Calculated properties

compound; space group; method; remark; Pugh's ratio B/G; longitudinal sound velocity [km/s]; shear-wave speed cs [km/s]; mean sound speed [km/s]; ΘD [K]; glass limit of κ_lat [W/(m K)]
Ta4Ir5Sb5; I-4; r²SCAN; -; 2.50; 4.54; 2.32; 2.59; 280; 0.67
SnAsO4F; Pnma; r²SCAN; -; 1.65; 4.56; 2.64; 2.93; 363; 0.95
Cr3V3Ge2; R32; r²SCAN; metallic, and in good metals electrons carry most of the heat; 0.93; 6.13; 4.08; 4.46; 572; 1.5
Os4Zr11; Fm-3m; r²SCAN; metallic, and in good metals electrons carry most of the heat; 3.38; 4.57; 2.10; 2.37; 258; 0.65